Within DFT (r2SCAN), Zn2GeSe4 (space group I-42m) is found to have a Zn phonon band center of 144 cm-1, a Ge phonon band center of 203 cm-1 and a Se phonon band center of 152 cm-1.
Within DFT (r2SCAN), Cs2Li2TiO4 (space group P-1) is found to have a Cs phonon band center of 69 cm-1, a Li phonon band center of 415 cm-1, a Ti phonon band center of 376 cm-1 and an O phonon band center of 370 cm-1.
MgP (space group P42/mnm) was studied in DFT (r2SCAN), where its Mg phonon band center equals 242 cm-1 and its P phonon band center equals 263 cm-1.
Within r2SCAN+rVV10, MnGeSe4 (space group P2/m) is found to have a Mn phonon band center of 219 cm-1, a Ge phonon band center of 154 cm-1 and a Se phonon band center of 143 cm-1.